First-principles data

[hybrid DFT (HSE06)] Cs2SF6 (space group Pc): computed E_gap = 6.6 eV
[DFT (r2SCAN)] ordered In0.2Al0.8P (space group R3m): computed E_gap = 1.4 eV
[DD-r2SCANH with spin-orbit coupling] SrBa2Cl6 (space group P-62m): computed E_gap = 7.1 eV
[hybrid DFT (HSE06)] Ta2Sr2Ba4O11 (space group P1): computed E_gap = 5.2 eV
[hybrid DFT (HSE06)] Cs2AgAuCl6 (space group P21): computed E_gap = 1.4 eV
[r2SCAN+rVV10] PbPtBr6 (space group R-3): computed E_gap = 1.4 eV
[hybrid DFT (HSE06)] CrHgPb2O6 (space group P21/m): computed E_gap = 2.9 eV
[hybrid DFT (HSE06)] RbCsO (space group Pnma): computed E_gap = 3.5 eV
[hybrid DFT (HSE06)] Ba6N3Te (space group P63/m): computed E_gap = 0.0 eV
[r2SCAN+rVV10] Ca2MgB2O6 (space group C2/m): computed E_gap = 5.1 eV
[DFT (PBE)] PbSe (space group I4/m): computed E_gap = 1.2 eV; vs observed: PbSe (cubic, Fm-3m): band gap 0.27 eV (300 K)
[GW (G₀W₀@r2SCAN)] irarsite (IrAsS) (space group P213), start: r²SCAN: computed E_gap = 2.2 eV